Simulation summary

formula	symmetry	case	theory	distance between the Ge-Te neighbours that the load stretches most (at 0% tensile strain) [Å]	distance between the Ge-Te neighbours that the load stretches most (at 1.2% tensile strain) [Å]	distance between the Ge-Te neighbours that the load stretches most (at 3% tensile strain) [Å]
GeTe	R3m	polar rhombohedral structure, in uniaxial strain normal to (11-20), lateral lattice held	r²SCAN	3.297	3.318	3.355